Computed values

| Formula | Method | Remark | Entropy change of the reaction at 298 K and 1 bar [J/(mol K)] | ΔZPVE from reactants to products [kJ mol⁻¹] |
|---|---|---|---|---|
| SiH2I2 + H2O2 → SiHI2OOH + H2 (gas-phase protonolysis) | ωB97X-D3(BJ) | - | -36.9 | -17.5 |
| the gas-phase oxidative addition RhH(CO)3 + Cl2 → RhHCl2(CO)3 | ωB97X-D3(BJ) | the path may end in a higher isomer of the product | -153.4 | 8.9 |
| insertion reaction MoO2Cl2 + SiHCl → MoO2(SiHCl2)Cl in the gas phase | ωB97X-D3(BJ) | a species has a lower, rearranged form | -161.2 | 9.6 |
| gas-phase oxidative addition Ir(EtCp) + SiHCl3 → IrH(SiCl3)(EtCp) | ωB97X-D3(BJ) | an atom bridges the metal and another atom in the product | -201.5 | 7.5 |